First-principles data

We ran ωB97X-D3(BJ) on the transition state of the gas-phase protolysis Pt(MeCp)(CH3)3 + HCOOH → Pt(HCOO)(MeCp)(CH3)2 + CH4 (singlet PES, step 1/2) and found that its distance between the Pt and C atoms whose bond is broken in the reaction is 2.29 Å, its Mayer bond order of the Pt–C bond broken in the reaction is 0.54, its distance between the H and O atoms whose bond is broken in the reaction is 1.61 Å, its Mayer bond order of the H–O bond broken in the reaction is 0.16, its r(Pt–O) for the bond made in the reaction is 3.21 Å and its Pt-O Mayer bond order (bond formed by the reaction) is 0.10.
When CH3CH(CH3)OH on CO-precovered Rh(111) (9.9 CO/nm²) (surface cell area 1.01 nm²) is calculated with rev-vdW-DF2, the net Bader charge of the adsorbate is 0.17 e, the adsorption-induced work function change is -0.95 eV and the highest harmonic vibrational frequency of the adsorbate is 3530 cm⁻¹.
When the gas-phase reaction Hf(MeCp)2(CH3)2 + cyclo[OSiH2OSiH2] → Hf(OSiH2OSiH2CH3)(MeCp)2(CH3) (second reactant: a molecular model of a siloxane ring of two Si; surface modeled: silica) is calculated with PBE0-D3(BJ)//ωB97X-D3(BJ) (remark: not checked against measurements), the molar reaction enthalpy Δ_rH at T = 298 K is -226.4 kJ/mol.
We ran r2SCAN+rVV10 on the band of the Hf-Cl stretch of Cl bonded to Hf (mixed with the torsion of OH bonded to Si; one mode per cell) at the reacting site after the step O-H* + HfCl4 → O-HfCl3* + HCl on OH-terminated amorphous SiO2 (4.1 OH nm⁻²) (cell area 1.5 nm²) (remark: such values missed their lab check in r2SCAN+rVV10; one small patch, and a learned potential made the glass; the product may have lower forms) and found that its wave number (harmonic) is 394 cm⁻¹ and its harmonic freq. (deuterated, H → D) is 395 cm⁻¹.